r2SCAN+rVV10 run on HCl-treated ZnO(10-10) (wurtzite, bare before treatment, 1.5 molecules adsorbed per nm²), in-plane supercell area: 1.34 nm2 finished: q_H from Bader charge analysis, averaged over added H with 1 O in the first coordination shell = 0.61 e, r(H-O), average bond length for added H atoms bonded to 1 O = 0.984 Å
r2SCAN+rVV10 run on Br-adsorbed Ge(100) (θ = 12.5 Br/nm², clean starting surface: p(2×2), buckled dimers), in-plane supercell area: 1.28 nm2 (remark: a rebuilt layer, which a real surface needn't reach) finished: q_Br from Bader charge analysis, averaged over added Br with 1 Ge in the first coordination shell = -0.43 e, r(Br-Ge), average bond length for added Br atoms bonded to 1 Ge = 2.329 Å
r2SCAN+rVV10 run on HF-dosed hydroxylated m-ZrO2(-111), 4.5 bridging OH/nm² before dosing and 1.5 HF/nm² adsorbed, in-plane supercell area: 1.33 nm2 (remark: a rebuilt layer, which a real surface needn't reach) finished: q_H from Bader charge analysis, averaged over added H with 1 O in the first coordination shell = 0.60 e, r(H-O), average bond length for added H atoms bonded to 1 O = 0.965 Å
r2SCAN+rVV10 run on initially clean Al(111) after adsorption of 1.2 S atoms per nm², in-plane supercell area: 0.83 nm2 finished: Bader charge averaged over added sulfur atoms that occupy fcc hollow sites and bind 3 Al each = -1.65 e, average d(S–Al) (added S at fcc site, bound to 3 Al) = 2.336 Å
r2SCAN+rVV10 run on initially bare TiN(100), after adsorbing 22.4 O per nm², 0.71 nm² cell (remark: a rebuilt layer, which a real surface needn't reach; the slab may be too thin) finished: mean q_Bader of added O (bound to 2 Ti, at least one of them > 0.6 Å above the O) = -1.07 e, mean bonded O–Ti interatomic distance for introduced oxygen (coordinated by 2 Ti, at least one exceeding its height by more than 0.6 Å) = 1.824 Å
r2SCAN+rVV10 run on OH-covered m-HfO2(-111) with 2.3 nm⁻² on-top and 2.3 nm⁻² bridge-bonded OH, after one-for-one F-for-OH exchange of 4.6 OH nm⁻², in-plane supercell area: 1.31 nm2 finished: q_F from Bader charge analysis, averaged over added F with 2 Hf in the first coordination shell = -0.77 e, r(F-Hf), average bond length for added F atoms bonded to 2 Hf = 2.136 Å
r2SCAN+rVV10 run on HBr/AlN(10-10) (2.2 molecules nm⁻² adsorbed on the clean surface), in-plane supercell area: 0.93 nm2 finished: q_H from Bader charge analysis, averaged over added H with 1 N in the first coordination shell = 0.40 e, r(H-N), average bond length for added H atoms bonded to 1 N = 1.025 Å
r2SCAN+rVV10 run on initially bare bixbyite In2O3(111), after adsorbing 6.8 H per nm², 1.78 nm² cell (remark: a rebuilt layer, which a real surface needn't reach; electrons probably enter the slab's conduction band, so it's sensitive to the cell and method) finished: q_H from Bader charge analysis, averaged over added H with 1 O in the first coordination shell = 0.58 e, r(H-O), average bond length for added H atoms bonded to 1 O = 0.965 Å